Calculated properties

Crystal	Space group	Case	Functional	Remark	Result
barium scandium ruthenium oxide Ba$_3$ScRu$_2$O$_9$	P$\bar{3}$m1	-	DFT-PBEsol	-	unit cell dimension a 5.671 angstrom; cell parameter along the c axis 6.950 angstrom
La3Rh2PtSn3	P31m	neutral Sn-on-Rh antisite, 27-atom cell	AM05	-	density of states N(E) averaged over approximately E$_F$ ± 0.4 eV 0.412 states/eV per atom
UMoB4	Cmmm	Ta substituting for U, 1 in 4	DFT (LDA)	doubtful	total spin magnetic moment of the cell 0.000 μ_B
vanadium tungsten silicide V$_2$WSi$_2$	P4/mbm	-	PET-OMAD-S (machine-learned potential)	-	bulk modulus K 209 GPa
K$_2$O$_3$SW	P$\bar{1}$	Ta$_{W}$ defect, 1 in every 4 substituted	ωB97X	doubtful	calculated largest gap near E$_F$ 7.504 eV
Br$_3$Cd$_3$Sb	Pm$\bar{3}$m	-	mBEEF	-	density of states N(E) averaged over approximately E$_F$ ± 0.4 eV 0.169 states/eV per atom
calcium mercury bromide CaHgBr$_2$	R$\bar{3}$m	(11$\bar{2}$0) surface plane, film 8.3 angstroms in thickness	DFT-r2SCAN	-	conduction band minimum below the vacuum level 2.45 eV
intermetallic Pt$_2$Pd (110) surface	I4/mmm	film 9.8 angstroms in thickness	DFT (LDA)	-	electron work function 5.83 eV
As$_6$Ga$_5$In$_2$P	R3m	V$_{In}^{0}$ defect (site 2 of 2), periodic cell with 42 atoms	MS-PBEl	doubtful: the moment doesn't fit the electron count, so bands are partly filled on this k-mesh	total spin magnetic moment of the cell 0.775 μ_B; maximum site-projected spin moment 0.181 μ_B
β-nickel monoaluminide	-	Zn$_{Al}$ defect, x_Zn = 25%	DFT-r2SCAN	-	density of states N(E) averaged over approximately E$_F$ ± 0.4 eV 0.482 states/eV per atom
chromium indium chloride Cr$_2$InCl$_6$	P$\bar{3}$1m	(11$\bar{2}$0) surface plane, film 9.3 angstroms in thickness	DFT (LDA)	-	maximum site-projected spin moment 3.452 μ_B
β-MoNi$_4$ (101) surface	-	film 8.9 angstroms in thickness	r2SCAN+SOC	-	electron work function 4.75 eV
intermetallic YCo$_2$Ga$_2$ (100) surface	I4/mmm	film 6.0 angstroms in thickness	HSEsol	doubtful: it includes the strain energy of another functional's geometry	surface energy γ 2.20 J/m^2
barium tin telluride Ba$_2$SnTe$_3$	C2/c	-	PET-MAD-S 1.6 (machine-learned potential)	-	V/N 40.5 Å3/atom
intermetallic PdAg (11$\bar{2}$0) surface	P$\bar{6}$m2	film 7.0 angstroms in thickness	EAM (force field)	-	surface energy γ 1.38 J/m^2
palladium sulfide Pd$_3$S$_2$	R32	-	PBEsol+DMFT	-	largest lasting magnetic moment of any d shell in the paramagnetic regime 0.022 μ_B; largest instantaneous d-electron local moment 0.861 μ_B; quasiparticle mass enhancement 1/Z 1.096